| formula | theory | remark | result |
|---|---|---|---|
| Cmce CoGe2(201) on Pnma NiSi(001) | r2SCAN+rVV10 | - | work of separation per unit area 2.48 J/m²; shortest film–substrate distance 2.32 Å; contact potential difference 0.249 eV |
| I-42d CuGaSe2(103) with an I-42m Cu2CdGeSe4(103) overlayer | r2SCAN+rVV10 with HSE06 band edges | - | valence band discontinuity ΔEv (positive if higher in Cu2CdGeSe4) 0.0488 eV; conduction band discontinuity ΔEc (positive if higher in Cu2CdGeSe4) -0.487 eV |
| SrHfO3/Ba0.5Pb0.5Hf0.75Ti0.25O3 heterostructure, (001) orientation, at the in-plane lattice constant of YInO3 | a dielectric-dependent hybrid+SOC | - | valence band discontinuity ΔEv (positive if higher in SrHfO3) -1.04 eV; calculated band gap Eg of SrHfO3 6.31 eV; calculated band gap Eg of Ba0.5Pb0.5Hf0.75Ti0.25O3 3.69 eV |
| Fm-3m Au(111) on R-3m RbLaS2(0001) | r2SCAN+rVV10 with HSE06 band edges | this method failed a lab check: a barrier's change between two metals on one substrate | n-type barrier height 3.07 eV; p-type barrier height 0.356 eV |
| NiAl(110)/SrF2(111) (fluorite type) interface | r2SCAN+rVV10 | this method failed a lab check: a work of adhesion's change between two substrates | interface separation energy 0.500 J/m²; Wad (capped at 2γ_metal) 0.500 J/m²; θc 139 deg |
| TiGe2 contact to CdS(000-1) | r2SCAN with HSE06 band edges | this method failed a lab check: a barrier's change between two contacts on one III–V crystal; this method failed a lab check: a barrier's change between two nitrides or other such compounds on Si or Ge | n-type barrier height 0.0809 eV; p-type barrier height 2.08 eV |
| P63/mmc MoS2(0001) with a P63mc AlN(0001)A overlayer | r2SCAN+rVV10 with HSE06 band edges | - | valence band discontinuity ΔEv (positive if higher in AlN) -0.550 eV; conduction band discontinuity ΔEc (positive if higher in AlN) 3.65 eV |
| Fm-3m LiI(110) on Pm-3m Ca3BiN(110) | r2SCAN+rVV10 with HSE06 band edges | - | valence band discontinuity ΔEv (positive if higher in LiI) -3.60 eV; conduction band discontinuity ΔEc (positive if higher in LiI) 0.658 eV |
| P63/mmc BN(0001) with a Pm-3m Mg3NF3(100) overlayer | r2SCAN+rVV10 with HSE06 band edges | - | valence band discontinuity ΔEv (positive if higher in Mg3NF3) 0.0419 eV; conduction band discontinuity ΔEc (positive if higher in Mg3NF3) 0.00746 eV |
| Pnnm InS(101) with a P63/mmc Ti(10-11) overlayer | r2SCAN+rVV10 | - | shortest film–substrate distance 2.29 Å; dipole potential step across the interface -0.698 eV |
| I41/amd GdVO4(100) with a Fm-3m Pd(111) overlayer | r2SCAN+rVV10 | this method failed a lab check: work of separation | work of separation per unit area 0.949 J/m² |
| C2/m AlNbO4(001) with a Fdd2 Ba3P4(100) overlayer | r2SCAN+rVV10 | - | work of separation per unit area 0.492 J/m²; shortest film–substrate distance 2.40 Å; dipole potential step across the interface -0.235 eV |